Computed values

Calculations on Cu₂CoGeO₅ (C2/m) with MS-PBEl (remark: doubtful: it includes the strain energy of another functional's geometry) yield a ΔEf of -0.93 eV per atom.
Calculations on neutral antisite Ba on the Ca sublattice (BaCa) in BaCaSb (P4/nmm) (24-atom simulation cell, with respect to the elemental phases) with optB88-vdW (remark: doubtful: it includes the strain energy of another functional's geometry) yield a defect formation energy of 0.35 eV.